Calculated properties

* Al3B3N5As (space group No. 8): PBEsol mean distance from the As site to its 3 nearest neighbours 2.007 Å